Formula; Space group; Functional; Enthalpy of mixing ΔH_mix with respect to pure Im-3m gold and Im-3m indium [meV atom⁻¹]
AuIn; Pm-3m, no. 221; RPA@r2SCAN; -144.4